Computed values

We ran r2SCAN on LiCuAl2S4 (I-4) and found that its cell volume per atom is 18.9 Å^3/atom.

When Ba2CoSbO6 (Amm2) is calculated with r²SCAN+U, the mass density is 6.65 g/cm3.

When CuGa15As15I (Cm) is calculated with r²SCANh, the calculated bandgap energy is 0.99 eV.

When Pt6AlSi2(10-10) surface (P-62m) is calculated with r2SCAN, the workfunction is 5.17 eV.

When La2Ir5Ga2(0001) surface (R-3m) is calculated with r2SCAN, the specific surface energy is 1.73 J/m².

We ran r²SCAN+rVV10 on Ge2Ru2O9 (Cm) and found that its max. atomic moment is 1.08 μ_B, its volume magnetization μ0M is 0.00 T and its ferromagnetic stabilization energy relative to the lowest competing magnetic order is -145 meV per magnetic atom.

We ran r2SCAN on Sc2NbAlC2 (P6_3/mmc) and found that its net magnetization is 0.00 μB per atom.

We ran r²SCAN+U on Ca3V17O20 (R-3m) and found that its formation energy from the elements is -2.28 eV per atom.

When Y6AgBi2 (P-62m) is calculated with r2SCAN, the net magnetization is 0.61 μB per atom.

We ran r2SCAN on Rb2TeCl2F4 (P-1) and found that its net magnetization is 0.00 μB per atom.

When Ca2BiVO6(130) surface (Cmc2_1) is calculated with r2SCAN, the specific surface energy is 0.60 J/m².

When Re2Mn4Fe8Si4Bi5 (Cmmm) (face: (1 1 1)) is calculated with r²SCAN, with faces that a learned potential relaxed and DFT didn't, the nanoparticle formation energy ΔEf at a size of 5 nm, using slab models relaxed only with a machine-learned interatomic potential is 0.238 eV per atom.